When Sn at an Pd site in a-Pd80Si20 (mean over sites) is calculated with PBEsol on r²SCAN geometries (remark: the same calculation in r2SCAN missed its lab check; a learned potential made the glass; some hops differ from the host atom's; sites were chosen for an easy hop of the host's atom), the activation energy of the vacancy hop relative to Pd's own (barrier difference less binding) is -0.35 eV.